We ran HSE06 hybrid DFT on a (100)-oriented K2NiCl4 surface (I4/mmm) (11.8 Å film) and found that its ionization energy is 6.67 eV.
When a (010)-oriented Hg2ZnSeTe2 surface (Cm) (6.6 Å film) is calculated with PBEsol+D3, the ionization energy is 5.16 eV.